Calculated properties

When MnFeIr6Al4 in C2/m is calculated with HSE, the density of states within about 0.4 eV of the Fermi level is 0.117 states/eV per atom, the spin polarisation near the Fermi level is 48.40 % and the largest spin moment on one atom is 4.145 μB.

When ScPdCu4 in F-43m, No. 216 is calculated with r²SCAN, the density of states within about 0.4 eV of the Fermi level is 0.523 states/eV per atom and the highest zone-centre vibration of the computed cell is 339.7 cm⁻¹.